Calculated properties

Task: estimate the DFT-r2SCAN result for the I1-type BSF on (0001) in Si (space group #194) (remark: not checked against measurements).
Answer: planar fault energy -41.6 mJ/m² and unrelaxed fault energy -39.3 mJ/m²